Task: estimate the AK13 result for the neutral V_Rb defect (site 1 of 2) in Rb2CaThSe4 (P2/m, #10) (32-atom cell).
Answer: theoretical maximum bandgap in the neighbourhood of the Fermi energy 3.116 eV and theoretical energy separation between the highest filled and lowest empty states 0.000 eV

Q: What does HSE06 give for the Sb_Se defect in Au3VSe4 (P-43m, #215) (1 in 16)?
A: The theoretical maximum bandgap in the neighbourhood of the Fermi energy is 1.133 eV and the theoretical energy separation between the highest filled and lowest empty states is 0.000 eV.

Q: What does HSE06 give for Zn4S2SeTe (P3m1, #156)?
A: The theoretical maximum bandgap in the neighbourhood of the Fermi energy is 1.262 eV and the theoretical energy separation between the highest filled and lowest empty states is 1.262 eV.

Q: What does HSE06 give for SrPb3S4 (Cmmm, #65)?
A: The theoretical maximum bandgap in the neighbourhood of the Fermi energy is 1.253 eV and the theoretical energy separation between the highest filled and lowest empty states is 1.253 eV.

Q: What does r²SCAN give for the neutral In_i defect in InGaAl2P4 (Amm2, #38) (32-atom cell)?
A: The theoretical maximum bandgap in the neighbourhood of the Fermi energy is 0.951 eV and the theoretical energy separation between the highest filled and lowest empty states is 0.000 eV.

Task: estimate the GGA-PBEsol result for the Mg_Na defect in NaLiZnO2 (P3m1, #156) (1 in 9).
Answer: theoretical maximum bandgap in the neighbourhood of the Fermi energy 1.569 eV and theoretical energy separation between the highest filled and lowest empty states 0.000 eV

Q: What does HSE06 give for the Cu_Pt defect in HfZr2Pt4Sb4 (Fmm2, #42) (1 in 12)?
A: The theoretical maximum bandgap in the neighbourhood of the Fermi energy is 1.106 eV and the theoretical energy separation between the highest filled and lowest empty states is 0.000 eV.

Q: What does SCAN0 give for the Cr_Mg defect in MgCN2 (R-3m, #166) (1 in 16) (remark: doubtful)?
A: The theoretical maximum bandgap in the neighbourhood of the Fermi energy is 3.649 eV.